- gadolinium tantalate (GdTaO₄) (P2/c, no. 13), (010) facet, terminated by 2 O over Gd, from the bulk band edges: HSE06 electron affinity χ 2.9 eV
- cesium manganese iodide (CsMnI₃) (P6₃/mmc, no. 194), (11-20) facet, terminated by a half-occupied layer of CsMnI over 2 I, from the bulk band edges: HSE06 valence band maximum below the vacuum level 5.9 eV